When SiAs<sub>4</sub>Te<sub>7</sub> (space group P-3m1, No. 164) is calculated with diffusion Monte Carlo on cohesion (with LDA's fixed nodes), the DMC cohesive energy is 2.74 eV per atom.
When Sr<sub>5</sub>P<sub>2</sub>O<sub>2</sub> (space group Cmmm, No. 65) is calculated with r2SCAN meta-GGA, the computed bandgap energy is 1.51 eV.
We ran r²SCAN+rVV10 on NaSrAuHgAs<sub>2</sub> (space group Pmma, No. 51) and found that its atomic volume is 24.5 Å³ per atom.
When ScGa3O6 (space group Cm) is calculated with r2SCAN meta-GGA, the computed bandgap energy is 3.47 eV.
We ran HSE06 hybrid DFT on TcTe<sub>2</sub>O<sub>6</sub> (space group I4cm, No. 108) and found that its computed bandgap energy is 2.15 eV.
When strontium copper oxide (SrCuO) (space group P4/nmm, No. 129) is calculated with r2SCAN meta-GGA, the magnetic moment is 0.00 μ_B/atom.
We ran r2SCAN meta-GGA on the (112) face of vanadium tungsten germanide (V<sub>8</sub>WGe) (space group P2/m, No. 10) and found that its specific surface energy is 2.63 J m⁻².
We ran r2SCAN meta-GGA on the (111) face of nickel palladium antimonide (NiPd<sub>6</sub>Sb) (space group Fm-3m, No. 225) and found that its specific surface energy is 1.30 J m⁻².
We ran r2SCAN meta-GGA on yttrium molybdenum nitride (YMo<sub>2</sub>N<sub>5</sub>) (space group Cmm2, No. 35) and found that its formation enthalpy is -0.68 eV per atom.
When LiAt (space group F-43m) is calculated with r²SCAN+rVV10, the computed bandgap energy is 3.74 eV.
When Ca<sub>2</sub>YCuOs<sub>4</sub>O<sub>14</sub> (space group C2, No. 5) is calculated with r²SCAN+U (remark: the magnetic order is undecided), the largest atomic magnetic moment is 1.09 Bohr magnetons, the saturation magnetisation μ_0M_s is 0.00 T and the abs(P(E<sub>F</sub>)) is 0.00 %.
When La2CoSb3 (space group P4/nmm) is calculated with r²SCAN+rVV10, the calculated density is 6.99 g/cm^3, the energy above the lowest-energy combination of other phases is 80 meV/atom, the atomisation energy per atom is 4.61 eV per atom and the total DOS at the Fermi energy is 0.38 per eV per atom.